Calculations on an isolated slab with 8 metal-atom layers built from bulk ferroelectric Pca21 ZrO$_2$ in the (101) orientation (polar axis c, with 1 × (OH⁻ added on the positive face and H⁺ added on the negative face) per 37 Å² cell) with r2SCAN+rVV10 (remark: not checked against measurements) yield a cation layer 1–2 spacing change vs. bulk (layer 1 at the positive polar face) of -9.3 %, a cation layer 2–3 spacing change vs. bulk (layer 1 at the positive polar face) of 1.0 %, a cation layer 3–4 spacing change vs. bulk (layer 1 at the positive polar face) of 0.1 %, a cation layer 4–5 spacing change vs. bulk (layer 1 at the positive polar face) of 0.4 %, a cation layer 5–6 spacing change vs. bulk (layer 1 at the positive polar face) of -1.8 % and a cation layer 6–7 spacing change vs. bulk (layer 1 at the positive polar face) of 5.1 %.
Calculations on an isolated slab with 6 metal-atom layers built from bulk ferroelectric Pca21 HfO$_2$ in the (001) orientation (polar axis c, with 1 × (O replaced by 2 F) on each face per 26 Å² cell, faces named by its polarization as cut) with r2SCAN+rVV10 (remark: not checked against measurements; the film left that phase as it relaxed, and what it became depends on the search) yield a cation layer 1–2 spacing change vs. bulk (layer 1 at the positive polar face) of 2.9 %, a cation layer 2–3 spacing change vs. bulk (layer 1 at the positive polar face) of 4.1 %, a cation layer 3–4 spacing change vs. bulk (layer 1 at the positive polar face) of 3.7 %, a cation layer 4–5 spacing change vs. bulk (layer 1 at the positive polar face) of 3.6 % and a cation layer 5–6 spacing change vs. bulk (layer 1 at the positive polar face) of 4.3 %.
With r2SCAN+rVV10, we obtain for an isolated slab with 6 metal-atom layers built from bulk ferroelectric Pca21 Hf$_{0.5}$Zr$_{0.5}$O$_2$ in the (001) orientation (polar axis c, Hf and Zr in alternate planes, with 2 H2O taken up on each face per 26 Å² cell, faces named by its polarization as cut) (remark: not checked against measurements; the film left that phase as it relaxed, and what it became depends on the search) a cation layer 1–2 spacing change vs. bulk (layer 1 at the positive polar face) of -8.5 %, a cation layer 2–3 spacing change vs. bulk (layer 1 at the positive polar face) of 11.9 %, a cation layer 3–4 spacing change vs. bulk (layer 1 at the positive polar face) of -8.8 %, a cation layer 4–5 spacing change vs. bulk (layer 1 at the positive polar face) of 11.9 % and a cation layer 5–6 spacing change vs. bulk (layer 1 at the positive polar face) of -8.5 %.